Fe₆AlGe [#123], (312) face / DFT-r2SCAN / E_vac − EF 4.25 eV
GaAlO2 [R-3m], (0001) surface / DFT-r2SCAN / E_vac − EF 4.24 eV
CaGa₂H₂ [#164], (01-11) face / r2SCAN+rVV10 / E_vac − EF 4.01 eV
RuCu2Al7 [P4/mnc], (101) surface / DFT-r2SCAN / E_vac − EF 4.09 eV
Sc₃MgO [#221], (221) face / DFT-r2SCAN / E_vac − EF 3.61 eV
Ca₂Er₃Te₆ [#12], (10-1) face / r2SCAN+rVV10 / E_vac − EF 3.26 eV
TiVB₃ [#63], (101) face / DFT-r2SCAN / E_vac − EF 4.42 eV
Ta₈Mo [#139], (301) face / DFT-r2SCAN / E_vac − EF 4.81 eV
Fe₈Co₂Si [#12], (40-3) face / DFT-r2SCAN / E_vac − EF 4.81 eV
Nb7Mo2 [Immm], (301) surface / DFT-r2SCAN / E_vac − EF 4.53 eV
Rb₂PtSb [#63], (110) face / r2SCAN+rVV10 / E_vac − EF 1.92 eV
ScPtAl [Pnma], (101) surface / DFT-r2SCAN / E_vac − EF 3.65 eV
TiCd [#129], (001) face / DFT-PBEsol / E_vac − EF 4.17 eV
Sr₃Ga₈ [#71], (010) face / DFT-r2SCAN / E_vac − EF 3.59 eV
Mn₃Pd₇ [#12], (310) face / r2SCAN+rVV10 / E_vac − EF 4.53 eV
L21 ErCu₂In, (110) face / DFT-r2SCAN / E_vac − EF 3.72 eV